Calculated properties

greenockite (cadmium sulfide), -0.75% equibiaxial strain in (0001) by PBE → a-axis lattice constant 4.172 Å, lattice parameter c 6.885 Å, density 4.623 g cm⁻³, average nearest-neighbor distance 2.561 Å, minimum first-shell distance around S 2.561 Å, longest center-to-vertex distance in the S coordination polyhedron 2.571 Å; vs measured: unstrained CdS (hexagonal, P63mc): density = 4.82 g/cm³ (298 K); unstrained CdS (wurtzite, P63mc): a = 4.137, c = 6.717 Å
CaSi2 (Fm-3m) by PBEsol → near-Fermi-level density of states (DOS, window half-width ≈ 0.2 eV) 0.436 states/eV per atom, avg. Fermi velocity vF 6.110 10⁵ m/s, structural energy difference relative to the R-3m form 867.5 meV per atom